{"formula": "4H-SiC", "case": "Mg at the C position, polytype 4H, Mg relaxed away from the quasi-cubic C position, defect charge +2, 2 unpaired electrons, phonon scattering by carriers excluded, mean over directions", "xc": "HSE06 (partly with r²SCAN force constants) + T-matrix and Boltzmann transport", "remark": "the same calculation in r2SCAN missed its lab check on dopants that give free carriers; the defect's scattering is probably a little low; leaves out scattering by the defect's spin or reorientation; may not be converged in the phonon mesh; rough, as it's largely extrapolated to long waves; from a small supercell, whose images affect the defect strongly", "lattice thermal conductivity at 300 K (1e21 defects/cm³) [W/(m K)]": 61.5}